InMe3 adsorbed on Si(111), with one CH3 on each top Si atom, coverage 0.87 per nm², intact
functional: r2SCAN+rVV10
shortest non-bonded adsorbate In to surface C distance: 3.07 angstrom